First-principles data

near-interfacial (V_In + 3 H) defect in the a-Al2O3/bixbyite In2O3(001) heterostructure, in bixbyite In2O3, 3.7 Å from interface 1; HSE06 hybrid DFT (remark: one site in one model; shallow levels aren't counted); equilibrium charge state (EF at the VBM of bixbyite-phase In2O3) 1 e; energetically favored defect charge for a Fermi energy at the bottom of the bixbyite In2O3 conduction band 0.00 e